Calculated properties

r2SCAN+rVV10 run on triclinic C₁₀H₁₄CdN₈O₂ [P1̄] finished: electron occupation of the 4d subshell per cadmium atom = 9.9, occupied Cd 4d band centre relative to the VBM = -6.23 eV, electron occupation of the 2p subshell per carbon atom = 2.5, occupied C 2p band centre relative to the VBM = -4.78 eV, electron occupation of the 2p subshell per oxygen atom = 4.7, occupied O 2p band centre relative to the VBM = -3.09 eV
DFT-r2SCAN run on orthorhombic Al₂F₃Na₃O₈P₂ [Cmc2₁] finished: mean atoms-in-molecules (AIM) charge on Na = 0.90 e, mean atoms-in-molecules (AIM) charge on Al = 2.63 e, mean atoms-in-molecules (AIM) charge on P = 3.91 e, mean atoms-in-molecules (AIM) charge on O = -1.63 e, mean atoms-in-molecules (AIM) charge on F = -0.90 e
DFT-r2SCAN run on monoclinic IrNi₄V [C2/m] finished: distance between the nearest vanadium and nickel atoms = 2.50 angstrom, distance between the nearest nickel and iridium atoms = 2.51 angstrom
DFT-r2SCAN run on NaCr2CmO8 [I-4m2] finished: electron occupation of the 3d subshell per chromium atom = 3.9, occupied Cr 3d band centre relative to the VBM = -4.10 eV, occupation number n_6d per Cm atom = 1.1, occupied Cm 6d band center relative to the VBM = -3.24 eV, occupation number n_5f per Cm atom = 7.1, occupied Cm 5f band center relative to the VBM = -0.52 eV
DFT-r2SCAN run on La2Co2Cu [Immm] finished: electron occupation of the 3d subshell per copper atom = 9.7, EF-referenced center of mass of the occupied Cu 3d partial DOS = -3.37 eV
DFT-r2SCAN run on tetragonal Rh₃Y₄Zr [I4/mcm] finished: site-projected magnetic moment of Zr = 0.09 μ_B
DFT-r2SCAN run on tetragonal ErMn₂Si₂ [I4/mmm] finished: formation energy from the elements = -0.6 eV atom⁻¹
r2SCAN+U run on tetragonal BaKO₄U [I4mm] finished: V/N = 18 Å³ per atom
DFT-r2SCAN run on CsCdIBr2 [P21/m] finished: band gap Eg neglecting spin-orbit coupling (r2SCAN) = 3.43 eV
DFT-r2SCAN run on tetragonal Al₂B₂Fe [P4/mbm] finished: bulk resistivity times mean free path along the axis where the product is largest = 18.3 ×10⁻¹⁶ Ω m²
r2SCAN+U run on SrAcCrO4 [I4mm] finished: electron occupation of the 2p subshell per oxygen atom = 5.0, occupied O 2p band centre relative to the VBM = -2.85 eV
r2SCAN+rVV10 run on tetragonal Bi₂Ca₄Te [I4̄2d] finished: m*_DOS (electrons) = 5.2 m0, NC (300 K) = 3e+20 per cm³, energy offset of the second conduction band from the first = 0.00 eV, hole effective mass = 0.41 m0, valence band DOS mass = 0.65 m0, valence-band effective DOS at room temperature = 1.3e+19 per cm³